Computed values

V$_{2}$Ti$_{2}$O$_{7}$ (space group C2/m), Ti-site Al, sublattice concentration 1/6
functional: r²SCAN0
remark: doubtful: the k-mesh, or the interpolation on it, may be too coarse
computed gap between filled and empty levels: 0.816 eV

(11$\bar{2}$0) BaAgF$_{6}$ surface (space group R$\bar{3}$m), d$_{slab}$ = 7.5 Å
functional: BLYP
surface energy: 0.2 J/m2

Sb$_{2}$STe$_{2}$ (space group R$\bar{3}$m), nanosheet, 1 ML
functional: HSE06+D3
cleavage energy: 0.2 J/m2

LiH$_{2}$OCl (space group Pmma), O-site F, sublattice concentration 1/8
functional: r²SCAN+rVV10
computed widest gap near the Fermi level: 5.541 eV
computed gap between filled and empty levels: 0.000 eV

(010) Sr$_{2}$GeNAs surface (space group P2$_{1}$/m), d$_{slab}$ = 7.9 Å
functional: GGA-PBEsol
computed smallest direct gap: 0.571 eV

(100) Cd$_{2}$HgTe$_{3}$ surface (space group Imm2), d$_{slab}$ = 9.2 Å
functional: HSE12
computed smallest direct gap: 2.112 eV

(11$\bar{2}$0) Ti$_{4}$SbN$_{2}$S surface (space group P$\bar{6}$m2), d$_{slab}$ = 7.9 Å
functional: HSE
density of states within about 0.2 eV of the Fermi level: 0.331 states/eV per atom

MgZr$_{5}$In$_{6}$ (space group P$\bar{1}$)
functional: r²SCAN+SOC
density of states within about 0.4 eV of the Fermi level: 0.543 states/eV per atom

MgYSn$_{2}$ (space group I$\bar{4}$2m), neutral interstitial Mg, supercell size: 32 atoms
functional: DFT-LDA
density of states within about 0.4 eV of the Fermi level: 0.312 states/eV per atom

PdFeTe$_{2}$ (space group P$\bar{3}$m1)
functional: r²SCAN+rVV10
density of states within about 0.2 eV of the Fermi level: 0.614 states/eV per atom
mean Fermi velocity: 5.248 10⁵ m/s
spin polarisation near the Fermi level: -22.29 %
largest spin moment on one atom: 3.071 μB

AgTl$_{2}$CrCl$_{6}$ (space group C2/m)
functional: vdW-DF2
computed widest gap near the Fermi level: 1.158 eV
computed gap between filled and empty levels: 1.158 eV

V$_{3}$C, (100) surface slab, approx. thickness 8 Å, Nb instead of the outermost V
functional: GGA-PBEsol
density of states within about 0.2 eV of the Fermi level: 0.727 states/eV per atom

Ti$_{2}$VMo$_{5}$ (space group I4/mmm), vanadium-site Nb, sublattice concentration 1/4
functional: GGA-PBEsol
density of states within about 0.4 eV of the Fermi level: 0.995 states/eV per atom

Ag2VAsO6 (space group P-1), Ti substituting for V, 1 in 4
functional: r²SCAN
lattice constant a: 6.256 Å
lattice constant b: 6.485 Å
lattice constant c: 7.175 Å
mean distance from the doped site to its 4 nearest neighbours: 1.897 Å
change in volume per atom: 0.340 %

Hg$_{2}$SeS (space group P2$_{1}$/m)
functional: r²SCAN+D3(BJ)
mean electron mass: 0.40 m_e

HgSe (space group Pnma), nanosheet, 1 ML
functional: r²SCAN+D3(BJ)
remark: doubtful: it relaxed to a cell whose proportions differ from the given one's by over 8%
cleavage energy: 0.5 J/m2

LuYO4 (space group Cm), (010) surface, 5.4 Å film
functional: r²SCAN
surface energy: 1.6 J/m2

Zr4AlAs (space group P4/mcc), (101) surface, 8.4 Å film
functional: GGA-PBEsol
density of states within about 0.2 eV of the Fermi level: 0.924 states/eV per atom

In2CuAu3Sn3 (space group P3m1), (11-20) surface, 9.2 Å film
functional: r²SCAN+SOC
work function: 4.4 eV

(101) Ca$_{4}$Ga$_{2}$N surface (space group I4$_{1}$/amd), d$_{slab}$ = 9.3 Å
functional: HISS
remark: doubtful: it includes the strain energy of another functional's geometry
surface energy: 0.7 J/m2

Cu2CeSi2 (100) (space group No. 139), 6.0 Å film
functional: HISS
computed band gap: 0.0 eV
expt.: bulk Cu2CeSi2 (I4/mmm): band gap = 0 eV (a metal, no gap)

CsRb3Cd2Sn2Te8 (space group P222)
functional: PET-MAD-S 1.6+D3(BJ) (machine-learned potential)
bulk modulus: 20 GPa

Ir$_{2}$Co$_{3}$ (space group I4/mmm), Ir-site Ni, sublattice concentration 1/10
functional: HSE
remark: doubtful: it includes the strain energy of another functional's geometry
substitution energy: -0.5 eV

TiNb$_{2}$Ga$_{2}$ (space group P4/mbm)
functional: r²SCAN
lattice constant a: 6.868 Å
lattice constant c: 3.517 Å

(010) Ta$_{2}$Rh$_{3}$ surface (space group Fdd2), d$_{slab}$ = 13.1 Å
functional: OFR2
work function: 4.4 eV

(111) fluorite-type AuGa$_{2}$ surface, d$_{slab}$ = 7.0 Å
functional: PET-MAD-S 1.6 (machine-learned potential)
surface energy: 0.8 J/m2

FrCuCl3 (space group C2/c), neutral Cl vacancy (5-fold site), 30-atom cell
functional: GGA-PBEsol
net spin moment of the cell: 5 μB
largest spin moment on one atom: 0.498 μB

Zr3Se2 (space group Fmmm)
functional: r²SCAN
lattice constant a: 5.130 Å
lattice constant b: 5.133 Å
lattice constant c: 17.00 Å
density: 6.405 g/cm³
mean distance to the nearest neighbour: 2.763 Å
mean distance from Se to its 5 nearest neighbours: 2.764 Å

Sc$_{2}$VAlO$_{6}$ (space group R3)
functional: DFT-LDA
remark: doubtful
computed widest gap near the Fermi level: 2.670 eV

B2 VRu (space group Pm$\bar{3}$m), vanadium-site In, dopant: In, 12.5%
functional: TASK
density of states within about 0.4 eV of the Fermi level: 0.829 states/eV per atom
spin polarisation near the Fermi level: 74.11 %
net spin moment of the cell: 6.607 μB
largest spin moment on one atom: 1.624 μB

(0001) CrPt$_{3}$ surface (space group P6$_{3}$/mmc), d$_{slab}$ = 6.7 Å
functional: GGA-PBEsol
density of states within about 0.2 eV of the Fermi level: 1.587 states/eV per atom
spin polarisation near the Fermi level: 46.67 %
largest spin moment on one atom: 2.963 μB

Hf$_{4}$Sb$_{2}$AsP (space group P$\bar{3}$m1), neutral interstitial As, supercell size: 32 atoms
functional: SCAN
density of states within about 0.4 eV of the Fermi level: 0.326 states/eV per atom